Computed values

| crystal | symmetry | method | shear sound speed (polycrystalline) [km/s] | Debye temperature ΘD from the average sound velocity [K] |
|---|---|---|---|---|
| ordered ScAl0.75In0.25O3 | P-1 | DFT-PBEsol | 4.511 | 697.1 |
| Cd2Hg2SeS3 | C2 | MACE-MPA-0+D3(BJ) (machine-learned potential) | 1.389 | 156.8 |